Compound & Symmetry & Theory & Remark & ΔH$_{mix}$ relative to Rb$_2$Sn$_2$O$_3$ (R$\bar{3}$m) and K$_2$Sn$_2$O$_3$ (R$\bar{3}$m) [meV/atom] \\
\hline
KRbSn$_2$O$_3$ (potassium rubidium tin oxide) & R$\bar{3}$m & LDA & doubtful: the cell and its end members may not have kept one structure & 2.665 \\